First-principles data

| compound | system | theory | remark | result |
|---|---|---|---|---|
| HCOOH* → HCO* + OH* on rhodium(111) with a preadsorbed acac layer of 1.9 acac per nm² | 1.57 nm² cell, acac: acetylacetonate | optB88-vdW//rev-vdW-DF2 | the same calculation in rev-vdW-DF2 missed its lab check on clean surfaces' barriers | activation barrier relative to the adsorbed reactant 0.37 eV; Ea of the reverse step, with the products adsorbed apart as the reference 0.41 eV |
| the reaction Al(CH2CHCH2)(C2H5)2* → Al(CH2CHCH2)(C2H5)* + C2H5* on Al-terminated NiAl(100) | - | rev-vdW-DF2 | this method missed its lab check | activation barrier relative to the adsorbed reactant 0.53 eV; ETS relative to the gas-phase reactant -2.25 eV |